At the optB88-vdW//r2SCAN+rVV10 level, the reaction [C5H7O2]* + MoCp2H2 → H* + [C5H7O2]MoH(C5H5)2* (MoCp2H2 = bis(cyclopentadienyl)dihydridomolybdenum) at a full inhibitor layer of acetylacetone (enol) (bound by Hacac → C5H7O2* + ½ H2; 2.7 per nm²) on bare tungsten(110) (1.48 nm² periodic slab model) (remark: not checked against measurements; from a constrained structure, not a true saddle) shows a ΔE‡ relative to the separated reactants of 4.88 eV and a ΔE‡ (from the adsorbed state) of 5.56 eV.

At the r2SCAN+rVV10 level, the reaction CoCp(CO)2 → CoCp(CO)2* (between the inhibitors; CoCp(CO)2 = dicarbonyl(cyclopentadienyl)cobalt) at a full inhibitor layer of (dimethylamino)trimethylsilane (bound by SiMe3(NMe2) → SiC5H14N* + ½ H2; 1.9 per nm²) on bare ruthenium(0001) (1.57 nm² periodic slab model) (remark: not checked against measurements; the inhibitors move aside, over an unknown barrier; the top may be a constrained point on the way into the layer) shows a ΔE‡ relative to the separated reactants of 0.32 eV and a ΔE‡ (from the adsorbed state) of 0.75 eV.

According to optB88-vdW//r2SCAN+rVV10, the reaction MoCl5 → MoCl4* + Cl* at a full inhibitor layer of CF3COOH (bound by CF3COOH → C2O2F3* + ½ H2; 5.6 per nm²) on pristine (100) surface of TiN (1.78 nm² periodic slab model) (remark: not checked against measurements; from a constrained structure, not a true saddle) has a ΔE‡ relative to the separated reactants of 2.29 eV, a ΔE‡ (from the adsorbed state) of 2.76 eV and a shift of the transition-state energy by the inhibitor, inhibited less uninhibited surface, each at its best site of 7.35 eV.

According to HSE06-D3(BJ)//r2SCAN+rVV10, the reaction N-H* + MoCp2H2 → N-MoH(C5H5)2* + H2 (MoCp2H2 = bis(cyclopentadienyl)dihydridomolybdenum) at a full inhibitor layer of acetylacetone (enol) (bound by Hacac + NH2* → C5H7O2* + NH3; 3.4 per nm²), less one molecule per cell, on NH2/NH-terminated amorphous Si3N4 (4.3 NH2/nm², 4.3 NH/nm²) (1.16 nm² periodic slab model) (remark: not checked against measurements; a spectator ligand has slipped on or left its metal; an unconfirmed saddle; its edge-sharing tetrahedra may be unusually reactive; one patch of a glass that a learned potential made; the slab has a lower form) has a ΔE‡ relative to the separated reactants of 2.77 eV, a ΔE‡ (from the adsorbed state) of 3.54 eV and a shift of the transition-state energy by the inhibitor, inhibited less uninhibited surface, each at its best site of 0.95 eV.

According to rev-vdW-DF2//r2SCAN+rVV10, the reaction Ru(C6H6)(chd) → Ru(C6H6)* + chd (with further changes of bonds; Ru(C6H6)(chd) = (benzene)(1,3-cyclohexadiene)ruthenium) on amorphous Al2O3 with 7.2 OH per nm² (1.11 nm² cell) (remark: r2SCAN+rVV10 missed its lab check on barriers; a lower path may exist; crowded by its periodic images; one patch of a glass that a learned potential made; other bonds change too; the slab has a lower form) has a ΔE‡ relative to the separated reactants of 1.24 eV.

At the HSE06-D3(BJ)//r2SCAN+rVV10 level, the reaction Ru(tmm)(CO)3 → Ru(tmm)(CO)2* + CO (Ru(tmm)(CO)3 = tricarbonyl(trimethylenemethane)ruthenium) at a full inhibitor layer of acetylacetone (enol) (bound by Hacac + OH* → C5H7O2* + H2O; 2.8 per nm²), less one molecule per cell, on OH-terminated wz-CoO(0001), 5.7 bridge-bonded OH per nm², a model for cobalt's native oxide (1.40 nm² periodic slab model) (remark: not checked against measurements; from a constrained structure, not a true saddle) shows a ΔE‡ relative to the separated reactants of 1.36 eV, a ΔE‡ (from the adsorbed state) of 2.02 eV and a shift of the transition-state energy by the inhibitor, inhibited less uninhibited surface, each at its best site of 0.18 eV.

According to r2SCAN on r2SCAN+rVV10 geometries, the reaction Si-CH3 + H2 → Si-H + CH4 of one molecule with one Si-CH3 bond in amorphous carbon-doped silicon oxide (SiCOH) with a methyl/Si molar ratio of unity (represented by Si22C22O33H66) (scission of one 1.85 Å bond chosen for its low-energy product, with 3 O and 1 C around the attacked silicon and 3 H and 1 Si around the leaving carbon, whose other bonds lie 110°, 110° and 113° from it) (remark: barely checked against measurements; the glass is a bond-switching model; other bonds change too; probably about 0.2 eV too low, to judge by coupled cluster on molecules) has an E(TS) − E(free molecule) − E(empty glass) of 3.16 eV and a reaction barrier measured from the molecule's most stable state beside the bond of 3.04 eV.

At the rev-vdW-DF2//r2SCAN+rVV10 level, the reaction MoCl5 → MoCl4* + Cl* at a full inhibitor layer of butanethiol (bound by BuSH → C4H9S* + H*; 0.8 per nm²) on bare amorphous HfO2 substrate (1.19 nm² periodic slab model) (remark: not checked against measurements; from a constrained structure, not a true saddle; its electronic state is in doubt; one patch of a glass that a learned potential made) shows a ΔE‡ relative to the separated reactants of -1.58 eV and a ΔE‡ (from the adsorbed state) of 0.72 eV.